Calculated properties

| Compound | Case | Theory | Remark | Result |
|---|---|---|---|---|
| F on O's site in amorphous InGaZnO4 | at an O site originally bonded to Ga at 1.83 Å, Ga at 1.85 Å, Zn at 1.96 Å | r²SCAN | a learned potential made the glass; not checked against measurements; one site in one model; the ion has left its site, so it's more like an interstitial near a neutral vacancy | (+1/-1) transition level below the conduction band -0.76 eV |
| O_i defect in amorphous Ga-Zn oxide, cation ratio Ga:Zn = 1:5 | mean over sites | HSE06 (relaxed in HSE06) | a learned potential made the glass; not checked against measurements, and a related check on crystals missed | (0/-1) acceptor level below the conduction band 0.79 eV; (-1/-2) double acceptor level below the conduction band 1.51 eV; (0/-2) transition level above the valence band 1.40 eV; (0/-1) acceptor level above the valence band 1.76 eV; (-1/-2) double acceptor level above the valence band 1.04 eV |
| a-InGaZnO (In:Ga:Zn = 1:1:4) with one O atom replaced by N | at an O site originally bonded to Ga at 1.82 Å, Zn at 1.90 Å, Zn at 1.94 Å | HSE06 (relaxed in HSE06) | a learned potential made the glass; not checked against measurements, and a related check on crystals missed; one site in one model | (+1/0) donor level below the conduction band 0.91 eV; (0/-1) acceptor level below the conduction band 0.55 eV; (+1/-1) transition level above the valence band 1.71 eV; (+1/0) donor level above the valence band 1.53 eV; (0/-1) acceptor level above the valence band 1.88 eV |
| interstitial H in amorphous In-Ga-Zn oxide (In:Ga:Zn = 5:1:6) | 162-atom sample no. 6 | r²SCAN | a learned potential made the glass; not checked against measurements; the RPA puts such levels lower in energy | position of the (+1/-1) defect level below the bottom of the conduction band (energetically most favourable site for each charge, hydride centres only at -1) -1.06 eV |